Formula, Symmetry, Functional, Electron-phonon resistivity at 300 K [uOhm cm]
SmBi, Fm-3m, r2SCAN, 25.8
Sc3SiSe2, Immm, PBEsol, 18.8
NiPd2GaTe2, P63/mmc, r2SCAN, 31.8
ScCoB4, Pbam, PBEsol, 34.3